DFT results

a vacant Si site near the boundary between Si<sub>3</sub>N<sub>4</sub> and a Si(001) substrate (1.2 Å on the silicon side of interface no. 1) was studied in r2SCAN (remark: one site in one model; shallow levels aren't counted; includes a wider rearrangement of the stack; the carrier is trapped on other atoms nearby; its rebonding leaves an atom further out short of a bond), where its stable charge state q for E<sub>F</sub> = E<sub>V</sub> (Si) equals 0.00 e and its defect charge state with the Fermi level at the Si conduction band edge equals -1 e.